Within TM, the (110) facet of InLaPo2 (Amm2) (9.7 Å film) (remark: doubtful: it includes the strain energy of another functional's geometry) is found to have a surface formation energy of 0.52 J/m².

N substituting for O in Cs2TeO2F4 (C2/m) (1 in 8) was studied in r2SCAN meta-GGA, where its ΔE_sub equals 4.83 eV.

In3ZnPt4Mg4 (P-43m) was studied in vdW-DF-cx, where its electronic density of states near the Fermi level (within about 0.4 eV) equals 0.414 states/eV per atom.

Within BEEF-vdW, the (10-11) facet of Cr6ScGe6 (P6/mmm) (3.8 Å film) (remark: doubtful: the cells may be in different spin or electronic states, so their differences needn't come from the stated change) is found to have an electronic density of states near the Fermi level (within about 0.2 eV) of 0.556 states/eV per atom.

Within MACE-MPA-0 (machine-learned potential), a carbon-on-boron substitution (C_B) in Ir4YB4 (P42/n) (1 in 16) is found to have a ΔE_sub of 1.79 eV.

Within MN15-L, L12 TiPt3 (Pm-3m) is found to have an electronic density of states near the Fermi level (within about 0.4 eV) of 0.609 states/eV per atom.

The (001) facet of CuHf2Si4 (Cmcm) (9.1 Å film) was studied in HISS, where its vacuum work function equals 4.50 eV.

Within DFT (PBEsol), the (11-20) surface of FrZnBi (P-6m2) (4.7 Å film) is found to have a conduction band minimum below the vacuum level of 2.24 eV.

The (100) facet of RhRu3 (Imm2) (5.4 Å film) was studied in HSE06 hybrid DFT, where its computed bandgap energy equals 0.00 eV.

Within DFT-LDA, a neutral gallium antisite on the arsenic site (Ga_As) (site 4 of 4) in Al3GaAs4 (P3m1) (32-atom cell) (remark: doubtful) is found to have a total magnetic moment per cell of 0.000 Bohr magnetons.

Within HSE03, Ni2La3N3P2 (I4/mmm) is found to have an average volume per atom of 15.3 A^3/atom.

Cs2GeBr3Cl2I (Cm) was studied in r2SCAN meta-GGA, where its average volume per atom equals 35.8 A^3/atom.

Ga6PdRu5 (C2/m) was studied in HSE06 hybrid DFT, where its electronic density of states near the Fermi level (within about 0.4 eV) equals 0.311 states/eV per atom.

In3As2Sb (Cmc21) was studied in HISS+SOC, where its computed bandgap energy equals 0.25 eV.

Within optB88-vdW, As substituting for Ge in Ni2Ge (P63/mmc) (1 in 12) (remark: doubtful: it includes the strain energy of another functional's geometry) is found to have a ΔE_sub of 0.35 eV.

A thin (11-20)-oriented layer of Sn2CuAuPd (about 9 Å thick (on the ordered crystal's own axes), with In for the outermost Sn) was studied in HSE06 hybrid DFT, where its computed bandgap energy equals 0.00 eV.

Within r2SCAN+D3(BJ), Ti2PSe2 (R-3m) is found to have an electronic density of states near the Fermi level (within about 0.2 eV) of 0.400 states/eV per atom.

A neutral titanium vacancy defect (v_Ti) (14-fold site) in Pd4RuTi3 (P4/mmm) (32-atom cell, from the pure elements) was studied in MACE-MPA-0 (machine-learned potential), where its E_f equals 3.21 eV.

Within r2SCAN meta-GGA, a neutral molybdenum antisite on the mercury site (Mo_Hg) in MoHgO4 (C2/c) (24-atom cell) (remark: doubtful: the moment doesn't fit the electron count, so bands are partly filled on this k-mesh) is found to have a computed maximum bandgap in the neighbourhood of the Fermi energy of 1.356 eV and a computed E_LUMO − E_HOMO of 0.000 eV.

Within r2SCAN meta-GGA, the (100) facet of RhCa2 (I4/mcm) (10.4 Å film) is found to have a surface formation energy of 0.53 J/m².

The (110) surface of YScCu2 (P4/mmm) (7.0 Å film) was studied in HSE06 hybrid DFT (remark: doubtful: it includes the strain energy of another functional's geometry), where its surface formation energy equals 1.22 J/m².

Within EV93, a neutral aluminum antisite on the niobium site (Al_Nb) (site 1 of 2) in Nb3Al4C6 (R-3m) (52-atom cell) is found to have an electronic density of states near the Fermi level (within about 0.4 eV) of 0.235 states/eV per atom.

Within DFT (PBEsol), the (11-20) facet of AgBa2Si (R3m) (9.1 Å film) is found to have a vacuum work function of 2.55 eV.

Pd6Y2B (R-3m) was studied in vdW-DF3-opt2, where its electronic density of states near the Fermi level (within about 0.2 eV) equals 0.420 states/eV per atom.